Q: What does optB86b-vdW give for Sr2CuAuO4 in P4/mmm (remark: doubtful: it includes the strain energy of another functional's geometry)?
A: The E_form is -1.80 eV atom⁻¹.

Task: estimate the HSE result for ZrRuBr6 in P31m.
Answer: theoretical band-gap energy 2.87 eV

Q: What does r2SCAN+D3(BJ) give for SrBi2O4 in C2/m (-1% uniaxial deformation along [001])?
A: The strain energy is 0.121 meV atom⁻¹ and the tension-positive uniaxial stress is -0.238 GPa.

Task: estimate the HSE result for CsPSSe2 in Immm.
Answer: E_form -0.69 eV atom⁻¹

Task: estimate the r²SCAN result for Fe2Pd in Cmmm (remark: doubtful: it relaxed to a cell whose proportions differ from the given one's by over 8%).
Answer: wavenumber of the lowest-lying optical phonon at the Brillouin zone centre (negative if imaginary) 108.4 cm-1

Q: What does BEEF-vdW give for InSnF5 in Immm (-0.75% biaxial strain in the (001) plane)?
A: The theoretical minimum direct band gap is 2.731 eV.

Q: What does HSE give for MgLa in P4/nmm (remark: doubtful)?
A: The average v_F is 4.309 10⁵ m/s.

Task: estimate the LDA result for Cd2ScBiO6 in R3.
Answer: electron band mass 0.25 mₑ